Task: estimate the DFT (PBEsol) result for the Na2ZnSiSe4(100) surface in I-4, no. 82 (film thickness 16.6 Å).
Answer: electron affinity (EA) 3.58 eV

Q: What does r2SCAN meta-GGA give for a neutral La vacancy in La2Cr2CSi2 in I4/mmm (35-atom cell, from the pure elements)?
A: The formation energy is 2.97 eV.

Q: What does optB88-vdW give for the (101) surface of TaSn2 in I4/mcm (4.3 Å film) (remark: doubtful: the cells may differ in a second way, such as a distortion that only some of them made, so their differences needn't come from the stated change)?
A: The workfunction is 4.53 eV.

Q: What does DFT (PBEsol) give for the MoPd2(11-20) surface in R-3m, no. 166 (film thickness 11.0 Å)?
A: The workfunction is 4.63 eV.

Task: estimate the MS0 result for the C_Zn defect in stannite Cu2ZnGeS4 (1 out of 5).
Answer: calculated largest energy gap near the Fermi level 0.206 eV and calculated energy separation between the highest filled and lowest empty states 0.000 eV
Experimentally, undoped Cu2ZnGeS4 (stannite, I-42m) has a band gap of 2.25 eV (300 K, direct).

Q: What does PET-OMat-S (machine-learned potential) give for Hf4Ir3RhCo4Ga4 in P-43m?
A: The Hill shear modulus is 51.25 GPa, the Young's modulus (Voigt–Reuss–Hill average) is 140.7 GPa, the maximum zone-centre phonon frequency ω_max of the modelled cell is 205.6 cm-1, the mixing enthalpy with respect to F-43m HfRhCoGa and F-43m HfIrCoGa is -0.618 meV/atom, the polycrystalline Poisson's ratio ν (Hill average) is 0.372 and the longitudinal wave speed cL in a polycrystal is 4.364 km/s.

Task: estimate the DFT (PBEsol) result for the Pb_Sb defect in Hf6GaSb2 in P-62m, no. 189 (1 out of 6).
Answer: DOS near EF (about ±0.4 eV) 0.403 states/eV per atom

Q: What does HISS give for the Eu_Ga defect in wurtzite GaN in P63mc, no. 186 (1 out of 18)?
A: The calculated energy separation between the highest filled and lowest empty states is 3.670 eV, the net spin magnetic moment per cell is 6 μB and the maximum atom-resolved spin moment is 5.931 μB.

Q: What does DFT-LDA give for the MgTi3O6(11-20) surface in R-3, no. 148 (film thickness 5.2 Å)?
A: The E_vac − E_VBM is 4.46 eV.

Q: What does DFT (PBEsol) give for the InGeI3(110) surface in Cmcm, no. 63 (film thickness 8.3 Å)?
A: The E_vac − E_VBM is 5.48 eV.

Task: estimate the HSE06 hybrid DFT result for Ba substituting for La in MgLaCu2Al in I-4m2 (1 in 5).
Answer: DOS near EF (about ±0.4 eV) 0.597 states/eV per atom

Task: estimate the HSE06 hybrid DFT result for the IrAsTe(001) surface in P21/c, no. 14 (film thickness 12.4 Å).
Answer: electron affinity (EA) 4.48 eV

Task: estimate the DFT (PBEsol) result for In substituting for Au (next to 9 Au, 1 La and 4 Zn) in LaAu7Zn5 in C2 (1 in 14).
Answer: ΔE_sub 0.00 eV

Task: estimate the DFT (PBEsol) result for TaTi15N8 in Imm2.
Answer: DOS near EF (about ±0.4 eV) 0.490 states/eV per atom

Task: estimate the r2SCAN+rVV10 result for the neutral V_In defect in InGaAl4Sb6 in Pm, no. 6 (48 atoms per supercell) (remark: doubtful).
Answer: net spin magnetic moment per cell 0.430 μB and maximum atom-resolved spin moment 0.050 μB

Task: estimate the r2SCAN+D4 result for the (10-10) surface of Ca2Mg3Ag in P63/mmc (10.5 Å film).
Answer: calculated bandgap energy 0.00 eV

Q: What does optPBE-vdW give for Cd substituting for Sn in Y3SnC in Pm-3m (1 in 8)?
A: The ΔE_sub is 1.02 eV.

Task: estimate the r2SCAN meta-GGA result for the neutral V_O defect (3-fold site) in AgCuFe2O4 in P-6m2, no. 187 (32 atoms per supercell) (remark: doubtful: the result may have an error that comes from the set-up or the analysis).
Answer: mean outward relaxation of the nearest neighbours around the defect 0.013 Å

Q: What does DFT (PBEsol) give for HgZn4STe4 in Imm2, no. 44?
A: The lowest optical-branch frequency at the BZ center (negative for an imaginary mode) is 29.32 cm-1.

Task: estimate the DFT-LDA result for the neutral Ag_Y defect in Ca3Y3AgS8 in R-3m, no. 166 (30-atom supercell, elemental reference states) (remark: doubtful: it includes the strain energy of another functional's geometry).
Answer: formation energy 5.15 eV

Task: estimate the HSE06 hybrid DFT result for the (010) surface of Ag3AuS2 in Ibam (19.0 Å film).
Answer: electron affinity (EA) 3.33 eV

Q: What does PET-OMat-S (machine-learned potential) give for the Ni2AuIn(10-10) surface in P6mm, no. 183 (film thickness 5.8 Å)?
A: The E_surf is 1.13 J/m^2.

Task: estimate the optPBE-vdW result for SnTe2 in P-3m1.
Answer: average volume per atom 32.6 Å^3/atom

Q: What does r2SCAN meta-GGA give for HfIrCoAl in I-4m2, no. 119?
A: The single-crystal elastic constant C13 is 154.1 GPa, the single-crystal elastic constant C33 is 284.7 GPa, the single-crystal elastic constant C44 is 114.5 GPa, the maximum atom-resolved spin moment is 1.288 μB, the polycrystalline Poisson's ratio ν (Hill average) is 0.299 and the longitudinal wave speed cL in a polycrystal is 5.003 km/s.

Q: What does MGGAC give for Ti5IrGa2 in I4/mmm, no. 139?
A: The DOS near EF (about ±0.4 eV) is 0.756 states/eV per atom.

Q: What does HSE06 hybrid DFT give for LaO3 in Cmcm, no. 63 (remark: doubtful)?
A: The calculated bandgap energy is 0.29 eV.

Q: What does PBEsol+DMFT give for V4SbSe8 in I-4m2, no. 119?
A: The largest lasting magnetic moment of any d shell in the paramagnetic regime is 0.931 μB and the maximum instantaneous local moment of a d shell is 2.035 μB.

Task: estimate the r2SCAN+D3(BJ)-ATM+SOC result for the BaCu2GaS4(100) surface in I-42m, no. 121 (film thickness 6.3 Å).
Answer: workfunction 5.30 eV

Task: estimate the mBEEF result for the BaScAuTe3(110) surface in P21/m, no. 11 (film thickness 11.5 Å).
Answer: electron affinity (EA) 3.32 eV

Q: What does HSE06 hybrid DFT give for a sheet of Bi4Sb2SeTe8?
A: The E_vac − E_VBM is 5.53 eV.

Q: What does TM give for the Pb_As defect (site 3 of 3) in Ca2NbNi3As4 in C222, no. 21 (1 out of 12) (remark: doubtful: it includes the strain energy of another functional's geometry)?
A: The ΔE_sub is 2.16 eV.

Task: estimate the r2SCAN meta-GGA result for NaPoSe2 in I41/amd, no. 141.
Answer: unit cell dimension a 6.027 Å and lattice parameter c 11.91 Å